DFT results

ZrAgAu₄ [No. 216] | vdW-DF-C09 | volume: 18.5 Å³/atom
Ba₂CaScSb₂ [No. 115] | PBEsol | volume: 33.5 Å³/atom